Computed values

formula & symmetry & case & functional & remark & result \\
\hline
Ga$_2$SiS & I$\bar{4}$2d & - & r²SCAN & - & E$_{form}$ -0.35 eV atom⁻¹ \\
ScInN2 & I41/amd & - & LAK & doubtful: it includes the strain energy of another functional's geometry & E$_{form}$ -0.99 eV atom⁻¹ \\
Sr2AlNbO6 & Fm-3m & -1% biaxial strain in the (110) plane & MACE-MPA-0 (machine-learned potential) & - & mean atomic volume 12.0 Å3/atom \\
MgAg2SiSe4 & I-42m & -1.5% uniaxial strain along [001] & PET-MAD-S 1.6 (machine-learned potential) & - & lowest q = 0 optical phonon frequency ν$_{opt}$ (minus sign if imaginary) 43.81 cm⁻¹ \\